Simulation summary

Within transition-state theory on rev-vdW-DF2//r²SCAN+rVV10, bis(cyclopentadienyl)dimethylhafnium adsorbed on a full inhibitor layer of (dimethylamino)trimethylsilane (bound by SiMe3(NMe2) + H* → SiC3H9* + C2H7N; 2.8 per nm²), less one molecule per cell, on amorphous SiO2 with 4.1 OH per nm² (1.45 nm² cell, gas at 10 Pa) (remark: not checked against measurements; one patch of a glass that a learned potential made; the slab has a lower form; with estimated vibrations) is found to have a lg θeq for molecular adsorption at 250 °C, with no reactions considered of -8.0.